First-principles data

binary-encounter-Bethe (BEB) theory on G0W0 levels//ωB97X-D3(BJ) gives gaseous Co(MeCp)(chd) (name: (1,3-cyclohexadiene)(methylcyclopentadienyl)cobalt) (remark: not checked against measurements) a total ionization cross section at an incident electron energy of 8 eV of 0.211 Å², a total ionization cross section at an incident electron energy of 10 eV of 1.34 Å², a total ionization cross section at an incident electron energy of 12 eV of 2.83 Å², a total ionization cross section at an incident electron energy of 15 eV of 6.40 Å², a total ionization cross section at an incident electron energy of 20 eV of 13.6 Å² and a total ionization cross section at an incident electron energy of 30 eV of 24.2 Å².
binary-encounter-Bethe (BEB) theory on G0W0 levels//ωB97X-D3(BJ) gives gaseous TiF(OH) (name: fluoro(hydroxo)titanium) (remark: not checked against measurements) a total ionization cross section at an incident electron energy of 8 eV of 0.0652 Å², a total ionization cross section at an incident electron energy of 10 eV of 0.313 Å², a total ionization cross section at an incident electron energy of 12 eV of 0.570 Å², a total ionization cross section at an incident electron energy of 15 eV of 1.31 Å², a total ionization cross section at an incident electron energy of 20 eV of 2.77 Å² and a total ionization cross section at an incident electron energy of 30 eV of 4.76 Å².
binary-encounter-Bethe (BEB) theory on Hartree-Fock orbitals with an ωB97M-V threshold gives gaseous P(NEtMe)2(OH) (name: bis(ethylmethylamino)(hydroxy)phosphine) (remark: not checked against measurements) a total ionization cross section at an incident electron energy of 8 eV of 0.0277 Å², a total ionization cross section at an incident electron energy of 10 eV of 0.524 Å², a total ionization cross section at an incident electron energy of 12 eV of 1.33 Å², a total ionization cross section at an incident electron energy of 15 eV of 3.10 Å², a total ionization cross section at an incident electron energy of 20 eV of 8.13 Å² and a total ionization cross section at an incident electron energy of 30 eV of 16.2 Å².